Simulation summary

## SrPd2Ge2 (space group I4/mmm)
r²SCAN results
450 nm reflectance: 34 %
550 nm reflectance: 49 %
633 nm reflectance: 55 %
650 nm reflectance: 53 %

## Nb₄SnC₂Te (space group P6̄m2)
r²SCAN results
450 nm reflectance: 49 %
550 nm reflectance: 52 %
633 nm reflectance: 60 %
650 nm reflectance: 60 %

## FeSi₃ (space group P2₁/m)
r²SCAN results
450 nm reflectance: 49 %
550 nm reflectance: 47 %
633 nm reflectance: 49 %
650 nm reflectance: 50 %

## Ta₆Ni₁₆Si₇ (space group Fm3̄m)
r²SCAN results
450 nm reflectance: 52 %
550 nm reflectance: 56 %
633 nm reflectance: 57 %
650 nm reflectance: 55 %

## YRhAs (space group P-62m)
r²SCAN results
450 nm reflectance: 41 %
550 nm reflectance: 43 %
633 nm reflectance: 44 %
650 nm reflectance: 45 %

## SrPt₂In (space group R3̄m)
r²SCAN results
450 nm reflectance: 44 %
550 nm reflectance: 57 %
633 nm reflectance: 60 %
650 nm reflectance: 60 %

## Pd₃Ga₂S₂ (space group R3̄m)
r²SCAN results
450 nm reflectance: 39 %
550 nm reflectance: 41 %
633 nm reflectance: 46 %
650 nm reflectance: 48 %

## Y₆AgS₄ (space group Cmcm)
r²SCAN results
450 nm reflectance: 32 %
550 nm reflectance: 48 %
633 nm reflectance: 59 %
650 nm reflectance: 60 %

## Zr2SbS (space group R3m)
r²SCAN results
450 nm reflectance: 51 %
550 nm reflectance: 55 %
633 nm reflectance: 54 %
650 nm reflectance: 54 %

## TiTaInC (space group P3̄m1)
r²SCAN results
450 nm reflectance: 45 %
550 nm reflectance: 49 %
633 nm reflectance: 48 %
650 nm reflectance: 49 %

## Sr₂CaInO (space group P4/mmm)
r²SCAN+rVV10 results
450 nm reflectance: 37 %
550 nm reflectance: 35 %
633 nm reflectance: 33 %
650 nm reflectance: 32 %

## Y₂RhSi₃ (space group Fmmm)
r²SCAN results
450 nm reflectance: 44 %
550 nm reflectance: 44 %
633 nm reflectance: 49 %
650 nm reflectance: 49 %

## ZrSiAs₂ (space group Pm)
r²SCAN results
450 nm reflectance: 51 %
550 nm reflectance: 54 %
633 nm reflectance: 49 %
650 nm reflectance: 49 %

## MgZrZnGa (space group Pmmm)
r²SCAN results
450 nm reflectance: 48 %
550 nm reflectance: 50 %
633 nm reflectance: 49 %
650 nm reflectance: 50 %

## ScTa₂Ru (space group Immm)
r²SCAN results
450 nm reflectance: 57 %
550 nm reflectance: 58 %
633 nm reflectance: 55 %
650 nm reflectance: 55 %

## RhCuZn₄ (space group Cmcm)
r²SCAN results
450 nm reflectance: 50 %
550 nm reflectance: 53 %
633 nm reflectance: 60 %
650 nm reflectance: 62 %

## RhPt (space group R-3m)
r²SCAN results
450 nm reflectance: 75 %
550 nm reflectance: 80 %
633 nm reflectance: 80 %
650 nm reflectance: 80 %

## BiTh₂N₂ (space group I4/mmm)
r²SCAN results
450 nm reflectance: 30 %
550 nm reflectance: 21 %
633 nm reflectance: 15 %
650 nm reflectance: 14 %

## Cu₂Si₂AsP₃ (space group C2)
r²SCAN results
450 nm reflectance: 29 %
550 nm reflectance: 14 %
633 nm reflectance: 25 %
650 nm reflectance: 31 %

## Sc₄PTe₂S (space group P2/m)
r²SCAN results
450 nm reflectance: 27 %
550 nm reflectance: 32 %
633 nm reflectance: 40 %
650 nm reflectance: 40 %

## Hg₃SeS₂ (space group Cmc2₁)
r²SCAN+rVV10 results
450 nm reflectance: 28 %
550 nm reflectance: 27 %
633 nm reflectance: 26 %
650 nm reflectance: 26 %

## La₂Cu₁₅Ag₂ (space group R3̄m)
r²SCAN results
450 nm reflectance: 53 %
550 nm reflectance: 58 %
633 nm reflectance: 66 %
650 nm reflectance: 69 %

## SrCaCuGeSi₂ (space group Fmmm)
r²SCAN results
450 nm reflectance: 46 %
550 nm reflectance: 42 %
633 nm reflectance: 39 %
650 nm reflectance: 38 %

## Au₂Sn (space group I4/mmm)
r²SCAN results
450 nm reflectance: 66 %
550 nm reflectance: 69 %
633 nm reflectance: 71 %
650 nm reflectance: 71 %

## BaYZn2Ge2 (space group P-3m1)
r²SCAN results
450 nm reflectance: 38 %
550 nm reflectance: 46 %
633 nm reflectance: 49 %
650 nm reflectance: 50 %

## Sc7Rh2Se2 (space group Imm2)
r²SCAN results
450 nm reflectance: 35 %
550 nm reflectance: 40 %
633 nm reflectance: 47 %
650 nm reflectance: 49 %

## YMg₂Si₂ (space group P4/mmm)
r²SCAN results
450 nm reflectance: 53 %
550 nm reflectance: 50 %
633 nm reflectance: 47 %
650 nm reflectance: 47 %

## NiCu₂Sn₄ (space group C2/m)
r²SCAN results
450 nm reflectance: 67 %
550 nm reflectance: 66 %
633 nm reflectance: 69 %
650 nm reflectance: 69 %

## TbIr₂B₂ (space group Fddd)
r²SCAN results
450 nm reflectance: 42 %
550 nm reflectance: 37 %
633 nm reflectance: 35 %
650 nm reflectance: 34 %

## FeNi3 (space group P-6m2)
r²SCAN results
450 nm reflectance: 62 %
550 nm reflectance: 67 %
633 nm reflectance: 70 %
650 nm reflectance: 70 %

## Y2FeAgC (space group P4/mmm)
r²SCAN results
450 nm reflectance: 44 %
550 nm reflectance: 45 %
633 nm reflectance: 44 %
650 nm reflectance: 43 %

## Au₂SnGe (space group R3̄m)
r²SCAN results
450 nm reflectance: 83 %
550 nm reflectance: 80 %
633 nm reflectance: 80 %
650 nm reflectance: 80 %